Simulation summary

We ran HSE06 on an InAs(100)/ZnSnAs₂(100) junction, lattice match 3 (remark: not checked against measurements) and found that its valence-band edge of InAs above that of ZnSnAs₂ is -0.16 eV and its conduction-band edge of InAs above that of ZnSnAs₂ is -0.54 eV.